Simulation summary

tetragonal ZnRb2GeTe4 in #121; HSE06+D3; mean atomic volume 32 Å³/atom
triclinic Mg3NaKO4 in #2; r2SCAN; mean atomic volume 14 Å³/atom
cubic calcium polonide (CaPo) in #225; r2SCAN; mean atomic volume 35 Å³/atom
Pb15CuZr16O48 in P1; r2SCAN; mean atomic volume 15 Å³/atom
tetragonal GaInCu2Te4 in #82; r2SCAN; mean atomic volume 29 Å³/atom
orthorhombic Ga2SrTe2Se2 in #66; r2SCAN+rVV10; mean atomic volume 30 Å³/atom
orthorhombic Ni2Co in #71; r2SCAN; mean atomic volume 11 Å³/atom
Cu2MgSiSeS3 in Cm; r2SCAN; mean atomic volume 19 Å³/atom